RhPd<sub>2</sub>Pt<sub>2</sub> (C2/m, monoclinic) was studied in r2SCAN, where its elastic tensor component C<sub>46</sub> equals -3.0 GPa.
AuSi (C2/m, monoclinic) was studied in r2SCAN, where its free-carrier plasma frequency equals 2.20 eV, its √⟨v_F²⟩ equals 6.60 ×10⁵ m/s, its λ × ρ<sub>0</sub> equals 71.3 ×10⁻¹⁶ Ω m², its smallest intraband plasma frequency equals 1.45 eV, its maximum plasma energy ħω_p equals 2.72 eV and its best-axis ρλ equals 49.2 ×10⁻¹⁶ Ω m².